With HSE06, we obtain for Ba on Hf's site next to Nb on Hf's site in monoclinic HfO2 (P21/c) (charge 0, spin 1/2, about C1 symmetry, nucleus: Hf with 7 O at 1.97 to 2.46 Å, 2.26 Å from the atom with the most spin) (remark: this charge is never the stable one) a spin density integrated over the atom's Voronoi cell of -0.013 electrons, a s-orbital spin population in the atom's PAW sphere of -0.001 electrons, a site-projected net spin of p character (PAW sphere) of -0.001 electrons and a d-orbital spin population in the atom's PAW sphere of -0.013 electrons. Calculations on interstitial C complexed with Sc at the Si position in 4H-silicon carbide (4H polytype, charge 0, spin 1/2, on the quasi-cubic site of Si, about Cs symmetry, nucleus: C with 1 C at 1.29 Å, 1 Si at 1.75 Å and 1 Sc at 2.18 Å, part of the defect, 1.29 Å from the atom with the most spin) with r2SCAN on HSE06 geometries yield a spin density integrated over the atom's Voronoi cell of 0.216 electrons.